First-principles data

Q: What does DD-r2SCANH give for Be2Sn2P3As (C2, no. 5)?
A: The calculated bandgap energy is 1.52 eV.

Q: What does WC give for ordered In0.25Ga0.75P (Pm, no. 6)?
A: The calculated bandgap energy is 0.94 eV.

Q: What does HSE06 give for Pb4Hg3S6Se (R3m, no. 160) (under 1 GPa)?
A: The calculated bandgap energy is 1.09 eV.

Q: What does PBEsol+DMFT give for TiNi2As2 (P-3m1, no. 164)?
A: The calculated bandgap energy is 0.00 eV.

Task: estimate the DD-r2SCANH result for Sn3NO4F3 (R3).
Answer: calculated bandgap energy 3.89 eV

Task: estimate the r2SCAN+SOC result for Ti4Nb4Se3S (I4mm, no. 107).
Answer: calculated bandgap energy 0.00 eV

Measurements on unstrained MnTe (NiAs type, P63/mmc) find a band gap of 1.27 eV.
Q: What does optB88-vdW+U+SOC give for MnTe (Cmc21, no. 36) ((100) biaxial strain, ε = +2.4%)?
A: The calculated bandgap energy is 1.88 eV.

Task: estimate the PBEsol result for InGa3P3Sb (R3m, no. 160) ((0001) biaxial strain, ε = +1%).
Answer: calculated bandgap energy 0.00 eV

Q: What does HSE06 give for NaAg3ZrS4 (P-43m, no. 215)?
A: The calculated bandgap energy is 2.39 eV.

Q: What does PBEsol give for LiScNiSi (F-43m, no. 216) ((001) biaxial strain, ε = +1.2%)?
A: The calculated bandgap energy is 0.70 eV.

Q: What does HSE12 give for InAl3BAs5 (R3m, no. 160)?
A: The calculated bandgap energy is 0.49 eV.

Task: estimate the evGW0@r2SCAN result for Rb2HfCl6 (P-3m1, no. 164) (in the Rb2TiCl6 lattice).
Answer: calculated bandgap energy 7.27 eV

Q: What does r2SCAN+SOC give for SbRh3 (Pm-3m, no. 221)?
A: The calculated bandgap energy is 0.00 eV.

Q: What does HSE06 give for Al3As2Sb (P3m1, no. 156) (+2% (0001) biaxial strain, out-of-plane dimension fixed)?
A: The calculated bandgap energy is 1.27 eV.

Q: What does rVV10 give for Sb2SnSe5 (P1, no. 1) ((001) biaxial strain, ε = -2.4%)?
A: The calculated bandgap energy is 0.83 eV.

Task: estimate the r2SCAN result for Y4HfRu (P4/mmm, no. 123) (in the Sc4HfRu lattice).
Answer: calculated bandgap energy 0.00 eV

Q: What does HSE06 give for CsAg5Bi2 (P3m1, no. 156)?
A: The calculated bandgap energy is 0.00 eV.

Q: What does PBEsol give for In2PdClBr3 (Amm2, no. 38)?
A: The calculated bandgap energy is 0.00 eV.

Task: estimate the DD-r2SCANH result for KMgSb (P63/mmc, no. 194).
Answer: calculated bandgap energy 1.99 eV

Q: What does HSE06 give for K2SO4 (I4/mmm)?
A: The calculated bandgap energy is 1.67 eV.

Q: What does HSE06 give for ScCuIn (P63/mmc, no. 194)?
A: The calculated bandgap energy is 0.00 eV.

Task: estimate the r2SCAN result for CoNi2Zn3 (P4/mmm, no. 123).
Answer: calculated bandgap energy 0.00 eV

Q: What does HSE06 give for ordered Cd0.25Zn0.75Te (Pm, no. 6)?
A: The calculated bandgap energy is 1.94 eV.

Task: estimate the HISS result for Hf2NbBi (P4/mmm).
Answer: calculated bandgap energy 0.00 eV

Task: estimate the DD-RSH-CAM result for InSbS3 (C2/m, no. 12).
Answer: calculated bandgap energy 1.79 eV

Task: estimate the HISS result for ordered PbSi0.25Ge0.75 (R3m, no. 160) (in the Sn4SiGe3 lattice).
Answer: calculated bandgap energy 0.00 eV

Task: estimate the WC result for NaKS (P4/nmm, no. 129).
Answer: calculated bandgap energy 1.71 eV

Task: estimate the WC result for B2NP (P-4m2, no. 115) ((001) biaxial strain, ε = -2%).
Answer: calculated bandgap energy 0.36 eV

Q: What does r2SCAN+rVV10+SOC give for HfMoSe3Te (P3m1, no. 156)?
A: The calculated bandgap energy is 0.00 eV.

Task: estimate the HISS+SOC result for Mg2TaN3 (C2/c, no. 15).
Answer: calculated bandgap energy 3.22 eV

Q: What does r2SCAN give for WMo2S5Te (Cm, no. 8)?
A: The calculated bandgap energy is 0.97 eV.

Q: What does PBEsol give for MnF2Cl2 (P2/c, no. 13) (under 4.5 GPa)?
A: The calculated bandgap energy is 0.59 eV.